Computed values

Formula	Case	Functional	R(H-Cl) in the transition-state geometry, new bond [Å]	TS bond length of the H–H bond that is cleaved [Å]	d(Al–Cl) at the TS (bond cleaved) [Å]	Lower bound on the size of the imaginary frequency along the reaction coordinate at the TS [cm⁻¹]
otherwise unpassivated AlSb(110) surface	reaction H2(g) + Cl* → H* + HCl(g) (exchange with a surface group; the molecule's H atom bonds to the surface group's Cl atom, and the rest of the molecule stays on the surface) at a surface Al atom, a neighbouring Sb bears H, 1.61 nm² cell	r2SCAN+rVV10	1.61	0.98	2.79	442